First-principles data

transition-state theory on HSE06-D3(BJ)//r2SCAN+rVV10 with a CCSD(T) cluster correction gives the etch step (*N)3SiF + HF(g) → (*N)2SiF2 + *NH (HF breaking the Si-N back bond) on β-Si$_3$N$_4$(10-10) (NH$_2$: 4.5 nm⁻², NH: 4.5 nm⁻²) (1.32 nm² surface cell) (remark: r2SCAN+rVV10 missed its lab check on barriers; a higher saddle may lie on the way) a log10 of the rate of crossing the barrier in s⁻¹ (from the gas at 1 Torr, per free site, 250 °C) of -9.5, a log10 of the rate of crossing the barrier in s⁻¹ (from the gas at 1 Torr, per free site, 600 °C) of -4.6, a log10 of the rate constant of crossing the barrier in s⁻¹ (from the adsorbed state, 25 °C) of -23.1, a log10 of the rate constant of crossing the barrier in s⁻¹ (from the adsorbed state, 250 °C) of -7.8 and a log10 of the rate constant of crossing the barrier in s⁻¹ (from the adsorbed state, 600 °C) of 0.3.
transition-state theory on HSE06-D3(BJ)//r2SCAN+rVV10 gives the ligand transfer O* + WOF4 → O-WOF3* + F*, which hands F to a top Si atom (originally bonded to 4 O) on amorphous SiO2 with 1.4 free OH per nm² (1.45 nm² cell) (remark: not checked against measurements; a higher saddle may lie on the way; one patch of a glass that a learned potential made; the site is in a strained three-membered ring; the surface is metastable, as it has a lower form) a log10 of the rate of crossing the barrier in s⁻¹ (from the gas at 1 Torr, per free site, 150 °C) of 1.4, a log10 of the rate of crossing the barrier in s⁻¹ (from the gas at 1 Torr, per free site, 250 °C) of 1.2, a log10 of the rate of crossing the barrier in s⁻¹ (from the gas at 1 Torr, per free site, 350 °C) of 1.1, a log10 of the rate constant of crossing the barrier in s⁻¹ (from the adsorbed state, 150 °C) of 3.1, a log10 of the rate constant of crossing the barrier in s⁻¹ (from the adsorbed state, 250 °C) of 5.0 and a log10 of the rate constant of crossing the barrier in s⁻¹ (from the adsorbed state, 350 °C) of 6.3.
transition-state theory on RPBE//r2SCAN+rVV10 predicts that the etch step (*Ge)SiI3 + HF(g) → *GeH + SiI3F(g) (HF breaking the last Si-Ge back bond) on H-covered Ge(111) with one adatom bound to each topmost Ge (1.25 nm² surface cell) (remark: r2SCAN+rVV10 missed its lab check on barriers; a lower path may exist) has a log10 of the rate of crossing the barrier in s⁻¹ (from the gas at 1 Torr, per free site, 25 °C) of -26.6, a log10 of the rate of crossing the barrier in s⁻¹ (from the gas at 1 Torr, per free site, 250 °C) of -14.0 and a log10 of the rate of crossing the barrier in s⁻¹ (from the gas at 1 Torr, per free site, 600 °C) of -7.1.
transition-state theory on HSE06-D3(BJ)//r2SCAN+rVV10 predicts that the etch step NF3(g) → F (on 1 Si) + NF2 (on 1 Si) (NF3 breaking its N-F bond) on clean Si(111)-(2×2) adatom–rest-atom surface (1.54 nm² surface cell) (remark: not checked against measurements) has a log10 of the rate of crossing the barrier in s⁻¹ (from the gas at 1 Torr, per free site, 25 °C) of -4.4, a log10 of the rate of crossing the barrier in s⁻¹ (from the gas at 1 Torr, per free site, 250 °C) of -1.4, a log10 of the rate of crossing the barrier in s⁻¹ (from the gas at 1 Torr, per free site, 600 °C) of 0.4, a log10 of the rate constant of crossing the barrier in s⁻¹ (from the adsorbed state, 25 °C) of 3.4 and a log10 of the rate constant of crossing the barrier in s⁻¹ (from the adsorbed state, 250 °C) of 7.1.
transition-state theory on rev-vdW-DF2//r2SCAN+rVV10 gives the etch step *AlCl + HCl(g) → *AlCl-Cl + H (on 1 O) (HCl splitting its H-Cl bond) on chlorinated α-Al2O3(0001), with 5.1 terminal Cl and 5.1 bridging OH per nm² (1.37 nm² cell) (remark: not checked against measurements; a lower path may exist) a log10 of the rate of crossing the barrier in s⁻¹ (from the gas at 1 Torr, per free site, 25 °C) of -5.9, a log10 of the rate of crossing the barrier in s⁻¹ (from the gas at 1 Torr, per free site, 250 °C) of -2.5, a log10 of the rate of crossing the barrier in s⁻¹ (from the gas at 1 Torr, per free site, 600 °C) of -0.6, a log10 of the rate constant of crossing the barrier in s⁻¹ (from the adsorbed state, 25 °C) of 1.4 and a log10 of the rate constant of crossing the barrier in s⁻¹ (from the adsorbed state, 250 °C) of 5.9.
transition-state theory on r2SCAN+rVV10 predicts that the etch step (*Si)GeF3 + HF(g) → *SiH + GeF4(g) (HF breaking the last Ge-Si back bond; once the site has reacted with 2 HF) on Si0.5Ge0.5(100)-(2×1), with one H on each dimer atom (at the Ge that starts bonded to F at 1.73, F at 1.75, F at 1.75 and Si at 2.39 Å, whose 2.39 Å bond breaks, 1.22 nm² cell) (remark: this method missed its lab check on barriers; one random arrangement of the alloy) has a log10 of the rate of crossing the barrier in s⁻¹ (from the gas at 1 Torr, per free site, 25 °C) of -23.2, a log10 of the rate of crossing the barrier in s⁻¹ (from the gas at 1 Torr, per free site, 250 °C) of -12.0, a log10 of the rate of crossing the barrier in s⁻¹ (from the gas at 1 Torr, per free site, 600 °C) of -6.0, a log10 of the rate constant of crossing the barrier in s⁻¹ (from the adsorbed state, 25 °C) of -20.5, a log10 of the rate constant of crossing the barrier in s⁻¹ (from the adsorbed state, 250 °C) of -6.5 and a log10 of the rate constant of crossing the barrier in s⁻¹ (from the adsorbed state, 600 °C) of 1.1.